First-principles data

Compound	Space group	Case	Theory	Formation energy [eV per atom]	expt.
SnNbO3F	Cc	-	hybrid DFT (HSE06)	-2.38	-
LuSbO4	C2/m, monoclinic	NM calculation	DFT (r2SCAN)	-2.55	-
Cu4SnTe4	I4/mmm, tetragonal	-	r2SCAN+rVV10	-0.01	-
Ca2SiO4	Fd-3m, cubic	-	DFT (r2SCAN)	-3.10	Ca2SiO4 (β-larnite, P21/c): formation enthalpy = -2308 kJ/mol (298 K)
TiMn3RuP4	Pmc2_1, orthorhombic	-	r2SCAN+rVV10	-0.71	-
LaY2AlO6	Cmc2_1, orthorhombic	-	DFT (r2SCAN)	-3.69	-
Co2NbTe6	C2/m, monoclinic	-	r2SCAN+rVV10	-0.26	-
SrTi2H6	Pnma, orthorhombic	-	DFT (r2SCAN)	-0.52	-
Ni6MnFe2Si3O16	R3m, rhombohedral	-	DFT (r2SCAN)	-1.90	-
Rh3F4	P-3, trigonal	-	DFT (r2SCAN)	-1.24	-
Co5Al2Te3	P3m1, trigonal	-	r2SCAN+rVV10	-0.15	-
ZnNiSb2O5	P-1, triclinic	-	r2SCAN+U+rVV10	-1.42	-
Co3CuAl4	Im-3m, cubic	-	DFT (r2SCAN)	-0.45	-
MnIr2O5	P6_3/mmc, hexagonal	-	r2SCAN+U	-1.06	-
SrMg4O5	Pmmn	-	DFT (r2SCAN)	-2.91	-
KFe5Ti5F36	P2/m, monoclinic	-	r2SCAN+U	-3.15	-
MgTi2Au	P42/mmc	-	DFT (r2SCAN)	-0.29	-
MgZnBi	P-3m1, trigonal	-	r2SCAN+rVV10	-0.01	-
Ca3Hf2O7	Cmc2_1, orthorhombic	-	DFT (r2SCAN)	-3.56	-
Eu3Cu2Se4	P-3m1, trigonal	-	DFT (r2SCAN)	-1.53	-
LaTaCuSi	Amm2, orthorhombic	-	DFT (r2SCAN)	-0.38	-
Ca3MoO5	P21/c	-	DFT (r2SCAN)	-2.81	-
AgAu2BiO	P1, triclinic	-	r2SCAN+rVV10	-0.43	-
Ni3VO5	C2/m, monoclinic	-	r2SCAN+U	-1.63	-